DFT results

We ran HSE on InYCaCl6 [P-31c, no. 163] and found that its computed minimum direct band gap is 4.63 eV and its computed band gap with SOC is 4.41 eV.
In experiments on Sn2BaS5 (orthorhombic), the band gap is 2.35 eV (single crystal, approximate value). When Sn2BaS5 [Pccn, no. 56] is calculated with HSE, the computed minimum direct band gap is 2.56 eV, the computed band gap with SOC is 2.50 eV and the computed minimum direct band gap with spin-orbit coupling is 2.56 eV.
When MnSbS2Br [C2/m, no. 12] is calculated with HSE, the computed minimum direct band gap is 2.42 eV and the computed band gap with SOC is 2.20 eV.
When SrBaSiSe4 [P2_1/m, no. 11] is calculated with GW (G0W0 from r2SCAN), the computed minimum direct band gap is 4.08 eV, the quasiparticle renormalization factor Z at the VBM is 0.79, the spectral weight of the quasiparticle peak at the CBM is 0.82, the computed band gap with SOC is 3.90 eV and the computed minimum direct band gap with spin-orbit coupling is 4.07 eV.
When C14H36Cd2Cl8N6 [P-1, no. 2] is calculated with HSE, the computed minimum direct band gap is 5.11 eV and the computed band gap with SOC is 4.98 eV.
When IrFrTeO6 [Imma, no. 74] is calculated with HSE, the computed minimum direct band gap is 1.40 eV.
We ran r2SCAN+U+rVV10 on CuK2Br4 [P4/mmm, no. 123] and found that its computed minimum direct band gap is 1.11 eV.
We ran HSE on MnSrO2Br [Cmcm, no. 63] and found that its computed minimum direct band gap is 4.90 eV.
We ran HSE on In3ErTb2Te6 [C2/m, no. 12] (remark: 4f levels left out) and found that its computed minimum direct band gap is 0.90 eV.
We ran HSE on Rh4GaLiO8 [F-43m, no. 216] and found that its computed minimum direct band gap is 2.68 eV and its computed band gap with SOC is 2.66 eV.
When CeKSe2 [R-3m, no. 166] is calculated with r2SCAN+rVV10, the computed minimum direct band gap is 0.94 eV.
We ran HSE on C9H10ClCuNO3P [P-1, no. 2] and found that its computed minimum direct band gap is 3.43 eV and its computed band gap with SOC is 3.41 eV.
We ran HSE on NpRb3Cl7 [Cm, no. 8] and found that its computed minimum direct band gap is 3.01 eV.
When RbPO3 [Cmcm, no. 63] is calculated with HSE, the computed minimum direct band gap is 6.36 eV and the computed band gap with SOC is 6.36 eV.
In the lab, SnWO4 (β (cubic), P213) shows a band gap of 2.7 eV (direct, approximate). In the lab, SnWO4 (β, cubic, P213) shows a band gap of 2.6 eV. We ran HSE on SnWO4 [P21/c] and found that its computed minimum direct band gap is 3.17 eV, its computed band gap with SOC is 3.10 eV and its computed minimum direct band gap with spin-orbit coupling is 3.14 eV.
When Ba2PoF2 [I4/mmm, no. 139] is calculated with r2SCAN+rVV10, the computed minimum direct band gap is 2.44 eV and the computed band gap with SOC is 1.76 eV.